| Formula | Method | Result |
|---|---|---|
| 6 µm wurtzite GaN layer with a doping concentration of 1×10¹⁶ cm⁻³ | Quantum ESPRESSO (PBE) | reverse breakdown voltage 742 V; base-10 logarithm of the tunnel current density at breakdown -1.85 A/cm²; minimum hole energy for impact ionisation 2.93 eV |
| Al3InP4 (1.25 µm, 1e15 cm⁻³ doping) | diode avalanche simulation with ionisation coefficients from HSE06-matched PBE bands and PBE phonons | reverse breakdown voltage 82.3 V |
| 20 µm thick 3C-C layer with a doping concentration of 6 × 10¹⁵ cm⁻³ | VASP (PBE) | reverse breakdown voltage 1920 V; electron drift velocity at the onset of breakdown 1.66 10⁷ cm/s; minimum hole energy for impact ionisation 6.28 eV |
| GaAs (0.5 µm, 2e15 cm⁻³ doping) | VASP (mBJ) | reverse breakdown voltage 18.3 V; impact-ionization threshold energy of electrons E_th,e 2.98 eV; electron drift velocity at the onset of breakdown 0.498 10⁷ cm/s |
| 20 µm of 2H-AlGaN2, doped to 4e15 cm⁻³ | VASP (mBJ) | reverse breakdown voltage 7990 V; critical field E_c 4.82 MV/cm; base-10 logarithm of the tunnel current density at breakdown -8.96 A/cm²; field at which the electron ionization coefficient α equals 10⁴ cm⁻¹ 5.65 MV/cm; electron drift velocity at the onset of breakdown 0.753 10⁷ cm/s |
| AlGaAs2 (1 µm, 1e15 cm⁻³ doping) | diode avalanche simulation with ionisation coefficients from HSE06-matched PBE bands and PBE phonons | reverse breakdown voltage 38.8 V |
| 3.2 µm of 4H-Al3GaN4, doped to 2e15 cm⁻³ | PBE bands corrected to HSE06 with PBE electron-phonon scattering, in energy-diffusion and device equations | reverse breakdown voltage 1510 V; critical field E_c 4.78 MV/cm |
| 9-µm-thick zinc-blende BN drift layer with a doping concentration of 2×10¹⁵ cm⁻³ | Quantum ESPRESSO (PBE) | reverse breakdown voltage 3140 V; critical field E_c 3.73 MV/cm; field at which the electron ionization coefficient α equals 10⁴ cm⁻¹ 7.22 MV/cm; electron drift velocity at the onset of breakdown 1.67 10⁷ cm/s |
| 20 µm of 4H-BP, doped to 3.7e15 cm⁻³ | VASP (PBE) | reverse breakdown voltage 803 V; critical field E_c 1.05 MV/cm; field at which the electron ionization coefficient α equals 10⁴ cm⁻¹ 1.26 MV/cm |
| AlInP2 (0.68 µm, 1e15 cm⁻³ doping) | diode avalanche simulation with ionisation coefficients from HSE06-matched PBE bands and PBE phonons | reverse breakdown voltage 47.6 V |
| 1.4 µm of Al3GaAs3P, doped to 1e15 cm⁻³ | diode avalanche simulation with ionisation coefficients from HSE06-matched PBE bands and PBE phonons | reverse breakdown voltage 67.0 V |
| 9 µm of 2H-BN, doped to 2e15 cm⁻³ | Quantum ESPRESSO (PBE) | reverse breakdown voltage 3920 V; critical field E_c 4.60 MV/cm; field at which the electron ionization coefficient α equals 10⁴ cm⁻¹ 8.73 MV/cm; electron drift velocity at the onset of breakdown 1.51 10⁷ cm/s |